First-principles data

crystal  method  remark  harmonic-oscillator adsorption free energy at 10 Pa, 200 °C [eV]  harmonic-oscillator adsorption free energy at 10 Pa, 300 °C [eV]  harmonic-oscillator adsorption free energy at 10 Pa, 400 °C [eV]
Si3H8 bound to the Si-terminated (210) face of TiSi (unit cell with b < c < a)  r²SCAN+rVV10//rev-vdW-DF2  the same calculation in rev-vdW-DF2 missed its lab check on binding energies; an adsorbate has partly split  -0.92  -0.60  -0.29